Computed values

We ran HSE06 on Si replacing Ga near the interface of Si$_3$N$_4$ on the polar GaN surfaces (5.9 Å from the Si$_3$N$_4$/Ga-face GaN(0001) interface (interface 1), on the GaN side) (remark: one site in one model; shallow levels aren't counted) and found that its stable charge state across the GaN band gap is 1 e.